Simulation summary

Formula	Symmetry	System	Functional	Remark	Atomic p spin population ρ_p (PAW sphere) [electrons]
monoclinic HfO2	P21/c	Lu on Hf's site next to Lu on Hf's site, charge -1, spin 1/2, about C1 symmetry, nucleus: O with 2 Hf at 2.00 to 2.12 Å and 1 Lu at 2.15 Å, 2.85 Å from the atom with the most spin	HSE06 hybrid DFT	this charge is never the stable one	0.032
corundum (Al2O3)	-	Ga_Al-V_Al pair, charge 0, spin 3/2, about C1 symmetry, nucleus: O with 3 Al at 1.85 to 2.06 Å and 1 Ga at 2.05 Å, 2.34 Å from the atom with the most spin	HSE06 hybrid DFT	a state with opposed spins is lower; the ground state is unsure	0.122